First-principles data

Q: What does r2SCAN with spin–orbit coupling give for holes in monoclinic rubidium dihydrogen orthophosphate in No. 11 (remark: The holes are so heavy that they may hop rather than move in bands, which the calculation assumes)?
A: The Seebeck coefficient (1e+18 cm⁻³ doping, 900 K) is 804 μV K⁻¹, the Seebeck coefficient (1e+19 cm⁻³ doping, 900 K) is 605 μV K⁻¹, the Seebeck coefficient (1e+20 cm⁻³ doping, 900 K) is 407 μV K⁻¹ and the Seebeck coefficient (1e+21 cm⁻³ doping, 900 K) is 208 μV K⁻¹.